Simulation summary

When C<sub>18</sub>H<sub>24</sub>Au<sub>2</sub>Cl<sub>2</sub>N<sub>8</sub>P<sub>2</sub> (P-1) is calculated with r2SCAN+rVV10, the volume is 10.9 Å³ per atom. We ran r²SCAN on Zr2PdAu3 (P4mm) and found that its states at Fermi level with spin-orbit coupling is 0.32 per eV per atom. We ran r²SCAN on CoNi2Rh (I4/mmm) and found that its volume is 11.6 Å³ per atom. We ran r²SCAN on the lanthanum tungsten oxide La<sub>2</sub>WO<sub>6</sub> (P2<sub>1</sub>/c) and found that its hole mass (along b) is 3.2 m_e, its hole mass (at 16° from c) is 8.3 m_e and its hole mass (at 16° from the normal to the bc plane) is 12 m_e. We ran r2SCAN+rVV10 on the barium palladium antimonide BaPdSb<sub>2</sub> (Cmcm) (remark: metallic, and in good metals electrons carry most of the heat) and found that its electronic thermal conductivity by Wiedemann Franz at 300 K (r2SCAN) is 20 W/(m K), its bulk over shear modulus is 2.30, its longitudinal sound speed is 3.72 km/s, its transverse sound speed is 1.95 km/s, its mean sound speed is 2.19 km/s, its Debye temperature is 214 K and its minimum lattice thermal conductivity is 0.46 W/(m K). When the sodium actinium oxide Na<sub>5</sub>AcO<sub>4</sub> (C2/m) is calculated with r²SCAN, the calculated band gap is 2.71 eV. We ran r2SCAN+rVV10 on Sb<sub>3</sub>Se<sub>4</sub> (R-3m) and found that its volume is 27.1 Å³ per atom. When Fr2KTmCl6 (Fm-3m) is calculated with r2SCAN+rVV10 shifted to the HSE06 gap, the onset of direct absorption at 10 per μm is 6.95 eV, the direct absorption at 589 nm is 0.00 per μm and the efficiency of an ideal solar cell 0.5 μm thick by direct absorption is 0.0 %. We ran r2SCAN+rVV10 on the rubidium tin phosphide RbSnP (P6<sub>3</sub>mc) and found that its distance to the next valence band is 0.85 eV. We ran r2SCAN+U+rVV10 on the potassium cobalt iridium chloride KCoIrCl<sub>6</sub> (C2) and found that its other spins edge below the valence band top is 0.02 eV and its other spins edge above the conduction band bottom is 0.27 eV. When YNi4ZnAl2 (R-3m) is calculated with r²SCAN, the states at the Fermi level is 0.53 per eV per atom. We ran r2SCAN+rVV10 shifted to the HSE06 gap on Al<sub>3</sub>H<sub>7</sub>S (P3m1) and found that its refractive index at long wavelengths is 1.84, its electronic permittivity is 3.40, its refractive index at 589 nm is 1.89, its birefringence at long wavelengths is 0.113, its birefringence at 589 nm is 0.129 and its Abbe number is 26. When the cesium platinum antimonide Cs<sub>2</sub>PtSb<sub>2</sub> (Cmcm) is calculated with r2SCAN+rVV10, the energy of formation is -0.61 eV per atom. When Sr<sub>2</sub>PdPt<sub>3</sub>Sn<sub>4</sub> intermetallic (P-4m2) is calculated with r²SCAN, the quadrupole coupling size (Pd) is 76.7 MHz and the highest NQR line (Pd) is 23.0 MHz. We ran r2SCAN+rVV10 on CsCu<sub>2</sub>SbCl<sub>6</sub> (R-3) and found that its electron density of states mass is 1.0 m_e, its effective density of conduction states at 300 K is 2.5e+19 per cm³, its distance to the next conduction band is 0.40 eV, its hole mass is 17 m_e, its hole density of states mass is 19 m_e and its effective density of valence states at 300 K is 2.1e+21 per cm³. We ran r2SCAN+U on the cesium plutonium fluoride Cs<sub>2</sub>Pu<sub>2</sub>F<sub>7</sub> (Cmmm) and found that its resistivity times mean free path along worst axis is 281 ×10⁻¹⁶ Ω m² and its spin polarisation of current is 68 %.